K2Ga2O(PO4)2 [P-1]
functional: r²SCAN
volume per atom: 14.8 Å³ per atom